DFT results

At the r2SCAN level, Be2Al3BS8 (space group P-4) shows a volume of 17.7 Å3/atom.

At the r2SCAN level, CuNb$_{2}$AsS$_{2}$ (space group R3m) shows a volume of 16.9 Å3/atom.

At the r2SCAN level, Li$_{21}$Cr$_{6}$Mn$_{2}$Si$_{16}$H$_{2}$F$_{17}$ (space group I4/mmm) shows a volume of 9.8 Å3/atom.

At the r2SCAN level, AgMg$_{2}$InS$_{4}$ (space group Cmmm) shows a volume of 18.9 Å3/atom.

According to r2SCAN, SrYHf2N4 (space group Imma) has a volume of 13.5 Å3/atom.

According to r2SCAN, BaCaTaN$_{3}$ (space group C2/c) has a volume of 17.8 Å3/atom.

At the r2SCAN level, Ni$_{2}$NbAl (space group Fm$\bar{3}$m) shows a volume of 13.1 Å3/atom.

According to r²SCAN+rVV10, Ba$_{2}$NdAlO$_{5}$ (space group P2$_{1}$) has a volume of 16.5 Å3/atom.